Computed values

Crystal; Case; Theory; Remark; Result
an isolated pair of neutral La and Bi atoms; lowest electronic state found, spin-unrestricted; scalar-relativistic ωB97M-V; unlike r2SCAN's; "net number of unpaired electrons at 0.7 Å 4; net number of unpaired electrons at 2.2 Å 0.00"
pair of neutral Y and Zr atoms in vacuum; lowest electronic state found, spin-unrestricted; scalar-relativistic CCSD(T); unlike r2SCAN's; "net number of unpaired electrons at 1.6 Å 1; net number of unpaired electrons at 2.4 Å 1"
pair of neutral Cl and Fe atoms in vacuum; lowest electronic state found, spin-unrestricted; scalar-relativistic r²SCAN; -; "net number of unpaired electrons at 1.1 Å 3; net number of unpaired electrons at 1.2 Å 3; net number of unpaired electrons at 1.3 Å 3; net number of unpaired electrons at 1.4 Å 3; net number of unpaired electrons at 1.5 Å 3; net number of unpaired electrons at 1.6 Å 3"
pair of neutral Cd and Hg atoms in vacuum; lowest electronic state found, spin-unrestricted; scalar-relativistic r²SCAN; -; "net number of unpaired electrons at 0.4 Å 0.00; net number of unpaired electrons at 0.45 Å 0.00; net number of unpaired electrons at 0.5 Å 2; net number of unpaired electrons at 0.6 Å 2; net number of unpaired electrons at 0.7 Å 2; net number of unpaired electrons at 0.8 Å 2"
an isolated pair of neutral Cl and Nb atoms; lowest electronic state found, spin-unrestricted; scalar-relativistic PBE0; unlike r2SCAN's; "net number of unpaired electrons at 0.35 Å 2; net number of unpaired electrons at 1.3 Å 2; net number of unpaired electrons at 1.4 Å 2; net number of unpaired electrons at 1.5 Å 2; net number of unpaired electrons at 1.6 Å 2"
an isolated pair of neutral Ne and As atoms; lowest electronic state found, spin-unrestricted; scalar-relativistic r²SCAN; -; "net number of unpaired electrons at 0.45 Å 1; net number of unpaired electrons at 0.5 Å 1; net number of unpaired electrons at 0.6 Å 1; net number of unpaired electrons at 0.7 Å 1; net number of unpaired electrons at 0.8 Å 1; net number of unpaired electrons at 0.9 Å 1"
pair of neutral O and Fe atoms in vacuum; lowest electronic state found, spin-unrestricted; scalar-relativistic CCSD(T); unlike r2SCAN's; "net number of unpaired electrons at 0.45 Å 0.00; net number of unpaired electrons at 0.5 Å 0.00; net number of unpaired electrons at 0.7 Å 0.00; net number of unpaired electrons at 0.8 Å 0.00; net number of unpaired electrons at 1.1 Å 0.00"
pair of neutral Ca and As atoms in vacuum; lowest electronic state found, spin-unrestricted; scalar-relativistic Hartree-Fock; unlike r2SCAN's; net number of unpaired electrons at 2.2 Å 3
pair of neutral Os and Pb atoms in vacuum; lowest electronic state found, spin-unrestricted; scalar-relativistic r²SCAN; -; "net number of unpaired electrons at 0.5 Å 2; net number of unpaired electrons at 0.6 Å 0.00; net number of unpaired electrons at 0.7 Å 0.00; net number of unpaired electrons at 0.8 Å 0.00; net number of unpaired electrons at 0.9 Å 0.00; net number of unpaired electrons at 1 Å 0.00"
an isolated pair of neutral H and Mn atoms; lowest electronic state found, spin-unrestricted; scalar-relativistic r²SCAN; spin-contaminated, so the true ground state's may differ; net number of unpaired electrons at 1.3 Å 4
an isolated pair of neutral B and La atoms; lowest electronic state found, spin-unrestricted; scalar-relativistic MP2; unlike r2SCAN's; "net number of unpaired electrons at 0.15 Å 0.00; net number of unpaired electrons at 2 Å 0.00"
an isolated pair of neutral S and Ru atoms; lowest electronic state found, spin-unrestricted; scalar-relativistic r²SCAN; spin-contaminated, so the true ground state's may differ; net number of unpaired electrons at 0.3 Å 2
pair of neutral Mn and Zn atoms in vacuum; lowest electronic state found, spin-unrestricted; scalar-relativistic CCSD(T); unlike r2SCAN's; net number of unpaired electrons at 1.5 Å 5
an isolated pair of neutral Cl and Ti atoms; lowest electronic state found, spin-unrestricted; scalar-relativistic r²SCAN; -; "net number of unpaired electrons at 0.6 Å 3; net number of unpaired electrons at 0.8 Å 5; net number of unpaired electrons at 0.9 Å 5; net number of unpaired electrons at 1 Å 5; net number of unpaired electrons at 1.1 Å 5; net number of unpaired electrons at 1.2 Å 1"
pair of neutral Cu and Mo atoms in vacuum; lowest electronic state found, spin-unrestricted; scalar-relativistic r²SCAN; -; "net number of unpaired electrons at 0.7 Å 3; net number of unpaired electrons at 0.8 Å 3; net number of unpaired electrons at 0.9 Å 3; net number of unpaired electrons at 1 Å 3; net number of unpaired electrons at 1.1 Å 3; net number of unpaired electrons at 1.2 Å 3"
pair of neutral S and Rh atoms in vacuum; lowest electronic state found, spin-unrestricted; scalar-relativistic r²SCAN; -; "net number of unpaired electrons at 1.3 Å 3; net number of unpaired electrons at 1.4 Å 3; net number of unpaired electrons at 1.5 Å 3; net number of unpaired electrons at 1.6 Å 3; net number of unpaired electrons at 1.8 Å 3; net number of unpaired electrons at 2 Å 3"
pair of neutral H and Cs atoms in vacuum; lowest electronic state found, spin-unrestricted; scalar-relativistic ωB97M-V; unlike r2SCAN's; "net number of unpaired electrons at 0.2 Å 0.00; net number of unpaired electrons at 0.3 Å 0.00; net number of unpaired electrons at 0.35 Å 0.00; net number of unpaired electrons at 0.9 Å 0.00"
pair of neutral Zr and I atoms in vacuum; lowest electronic state found, spin-unrestricted; scalar-relativistic LDA; unlike r2SCAN's; "net number of unpaired electrons at 1.6 Å 1; net number of unpaired electrons at 2.4 Å 1"
an isolated pair of neutral H and Y atoms; lowest electronic state found, spin-unrestricted; scalar-relativistic ωB97M-V; unlike r2SCAN's; "net number of unpaired electrons at 0.25 Å 2; net number of unpaired electrons at 0.3 Å 2; net number of unpaired electrons at 0.45 Å 0.00; net number of unpaired electrons at 0.5 Å 0.00"
pair of neutral C and Fe atoms in vacuum; lowest electronic state found, spin-unrestricted; scalar-relativistic MP2; unlike r2SCAN's; "net number of unpaired electrons at 1.2 Å 0.00; net number of unpaired electrons at 1.4 Å 0.00"
pair of neutral Cd and Hf atoms in vacuum; lowest electronic state found, spin-unrestricted; scalar-relativistic r²SCAN; -; "net number of unpaired electrons at 1.5 Å 4; net number of unpaired electrons at 1.6 Å 4; net number of unpaired electrons at 1.8 Å 4; net number of unpaired electrons at 2 Å 4; net number of unpaired electrons at 2.6 Å 2; net number of unpaired electrons at 2.8 Å 2"
pair of neutral Al and K atoms in vacuum; lowest electronic state found, spin-unrestricted; scalar-relativistic r²SCAN; spin-contaminated, so the true ground state's may differ; "net number of unpaired electrons at 0.5 Å 0.00; net number of unpaired electrons at 0.6 Å 0.00; net number of unpaired electrons at 0.7 Å 0.00; net number of unpaired electrons at 0.8 Å 0.00"
La (free atom, neutral); lowest spin-unrestricted state found; scalar-relativistic CCSD(T); -; net number of unpaired spins 1
pair of neutral Te and I atoms in vacuum; lowest electronic state found, spin-unrestricted; scalar-relativistic r²SCAN; spin-contaminated, so the true ground state's may differ; net number of unpaired electrons at 0.9 Å 1
pair of neutral He and La atoms in vacuum; lowest electronic state found, spin-unrestricted; scalar-relativistic CCSD(T); unlike r2SCAN's; "net number of unpaired electrons at 0.1 Å 3; net number of unpaired electrons at 0.15 Å 1; net number of unpaired electrons at 0.2 Å 1; net number of unpaired electrons at 0.3 Å 1; net number of unpaired electrons at 0.5 Å 1; net number of unpaired electrons at 0.6 Å 1"
pair of neutral P and Pt atoms in vacuum; lowest electronic state found, spin-unrestricted; scalar-relativistic Hartree-Fock; unlike r2SCAN's; "net number of unpaired electrons at 1.2 Å 3; net number of unpaired electrons at 1.3 Å 3; net number of unpaired electrons at 2 Å 3"
pair of neutral Si and Br atoms in vacuum; lowest electronic state found, spin-unrestricted; scalar-relativistic r²SCAN; -; "net number of unpaired electrons at 1.8 Å 1; net number of unpaired electrons at 2 Å 1"
pair of neutral F and Zr atoms in vacuum; lowest electronic state found, spin-unrestricted; scalar-relativistic r²SCAN; -; "net number of unpaired electrons at 0.45 Å 1; net number of unpaired electrons at 0.5 Å 1; net number of unpaired electrons at 0.6 Å 1; net number of unpaired electrons at 0.7 Å 3; net number of unpaired electrons at 0.8 Å 3; net number of unpaired electrons at 0.9 Å 3"
pair of neutral C and Lu atoms in vacuum; lowest electronic state found, spin-unrestricted; scalar-relativistic MP2; unlike r2SCAN's; net number of unpaired electrons at 0.25 Å 3
pair of neutral Ni and As atoms in vacuum; lowest electronic state found, spin-unrestricted; scalar-relativistic r²SCAN; -; "net number of unpaired electrons at 0.6 Å 1; net number of unpaired electrons at 0.7 Å 1; net number of unpaired electrons at 0.8 Å 1; net number of unpaired electrons at 0.9 Å 1; net number of unpaired electrons at 1 Å 3; net number of unpaired electrons at 1.1 Å 3"
an isolated pair of neutral F and Tl atoms; lowest electronic state found, spin-unrestricted; scalar-relativistic r²SCAN; -; "net number of unpaired electrons at 0.25 Å 2; net number of unpaired electrons at 0.3 Å 2; net number of unpaired electrons at 0.35 Å 2; net number of unpaired electrons at 0.4 Å 2; net number of unpaired electrons at 0.45 Å 2; net number of unpaired electrons at 0.5 Å 2"
an isolated pair of neutral Ge and Rb atoms; lowest electronic state found, spin-unrestricted; scalar-relativistic r²SCAN; -; "net number of unpaired electrons at 0.7 Å 3; net number of unpaired electrons at 0.8 Å 1; net number of unpaired electrons at 0.9 Å 1; net number of unpaired electrons at 1 Å 1; net number of unpaired electrons at 1.1 Å 1; net number of unpaired electrons at 1.2 Å 1"